DFT (r2SCAN) run on La₂ScIn (P4/mmm, tetragonal) finished: unscreened Drude plasma energy = 3.09 eV, smallest eigenvalue of the unscreened plasma frequency tensor = 2.75 eV, energy of the lowest plasmon mode = 11.39 eV, quasi-static Q_LSPR (−ε_1/ε_2) at 633 nm = 0.44, solar-weighted absorptance of an optically thick sample = 37 %, VLT (10 nm film) = 26 %
r²SCAN+rVV10 run on HfI₃ (P6₃/mcm, hexagonal) finished: single-crystal elastic constant C11 = 24.6 GPa, single-crystal elastic constant C12 = 6.0 GPa, single-crystal elastic constant C13 = 6.8 GPa, single-crystal elastic constant C33 = 68.7 GPa, single-crystal elastic constant C44 = 11.7 GPa
r²SCAN shifted to the HSE06 gap run on Ba3CdTc2O9 (P-3m1) finished: direct absorption onset at α = 10 μm⁻¹ = 1.69 eV, η_max of an ideal 0.5 μm thick solar cell (direct transitions only) = 29.9 %
DFT (r2SCAN) run on LaAc3N4 (Cmmm) finished: interband imaginary permittivity ε″ at 0.5 eV = 3.7, interband imaginary permittivity ε″ at 0.75 eV = 5.3, interband imaginary permittivity ε″ at 1 eV = 4.7, interband imaginary permittivity ε″ at 1.25 eV = 4.2, interband imaginary permittivity ε″ at 1.5 eV = 3.8, interband imaginary permittivity ε″ at 2 eV = 3.2
DFT (r2SCAN) run on Y₃Sc₃RhSi₂ (Amm2, orthorhombic) finished: single-crystal elastic constant C11 = 124 GPa, single-crystal elastic constant C12 = 61.7 GPa, single-crystal elastic constant C13 = 60.0 GPa, single-crystal elastic constant C22 = 139 GPa, single-crystal elastic constant C23 = 47.0 GPa, single-crystal elastic constant C33 = 141 GPa
DFT (r2SCAN) run on ScVP (P4/nmm, tetragonal) finished: unscreened Drude plasma energy = 3.66 eV, smallest eigenvalue of the unscreened plasma frequency tensor = 2.83 eV, energy of the lowest plasmon mode = 19.02 eV, solar-weighted absorptance of an optically thick sample = 46 %, VLT (10 nm film) = 28 %, hyperbolic spectral bandwidth Δ(ħω) = 0.00 eV
r²SCAN+rVV10 run on Ba₂LaMnSe₅ (Cmc2₁, orthorhombic) finished: shear modulus = 16.8 GPa, Young's modulus = 44.1 GPa, Poisson's ratio = 0.32, D_calc = 5.29 g/cm^3, bulk modulus of elasticity = 38.6 GPa, universal anisotropy index A^U = 1.2
r²SCAN+rVV10 run on Ca₂LaCBi (P4/mmm, tetragonal) finished: interband imaginary permittivity ε″ at 0.5 eV = 2.3, interband imaginary permittivity ε″ at 0.75 eV = 4.9, interband imaginary permittivity ε″ at 1 eV = 7.3, interband imaginary permittivity ε″ at 1.25 eV = 7.3, interband imaginary permittivity ε″ at 1.5 eV = 6.3, interband imaginary permittivity ε″ at 2 eV = 7.6